Calculated properties

BeSe2 (space group Pa-3), at 2 GPa; DFT-PBEsol; enthalpy relative to the Pnnm structure: -37.40 meV/atom
monoclinic In₂Se (space group C2/m), under 4 GPa pressure; DFT-HSE06 (remark: doubtful: it includes the strain energy of another functional's geometry); enthalpy relative to the Pnnm structure: -65.73 meV/atom